Calculated properties

The (100) surface plane of ordered YSc0.5In0.5N2 [I4/mmm] (d_slab = 11.9 Å) was studied in PET-OMat-S (machine-learned potential), where its surface energy equals 0.8 J/m². Within PBEsol+D3(BJ), the (11-20) surface plane of BaHgO2 (barium mercury oxide) [R-3m] (d_slab = 4.2 Å) is found to have a surface energy of 0.6 J/m². Within DFT-r2SCAN, the (001) surface plane of Ni-Al compound Ni3Al4 [C2/m] (d_slab = 9.1 Å) (remark: doubtful: it includes the strain energy of another functional's geometry) is found to have a surface energy of 1.6 J/m². The (11-20) surface plane of ordered Cd0.5Zn0.5S0.5Se0.5 [R3m] (d_slab = 4.1 Å) was studied in DFT-PBEsol, where its surface energy equals 0.3 J/m².